Computed values

chromium iron germanide (CrFe8Ge3) [P-1], middle pair by GGA-PBEsol -> d_min(Cr–Cr) 3.504 Å
MoTaS3Se [Pmc2_1], nanosheet, 1 layer by HSE06+D3(BJ) (remark: doubtful) -> work function φ 6.1 eV
intermetallic Pd6AuAg [P4/mmm], Ni atom occupying a Pd lattice site (NiPd) (next to 4 Ag and 8 Pd), 1 in 24 by r²SCAN -> density of states within about 0.4 eV of the Fermi energy 0.985 states/eV per atom, degree of spin polarisation around EF -17.28 %, highest spin magnetic moment among all atomic sites 1.146 Bohr magnetons
T′-phase lanthanum cuprate, Sb atom occupying a Cu lattice site (SbCu), 1 in 5 by WC (remark: doubtful: the average over energy may be far from the value at the Fermi level itself, and can even change the other way) -> density of states within about 0.4 eV of the Fermi energy 0.121 states/eV per atom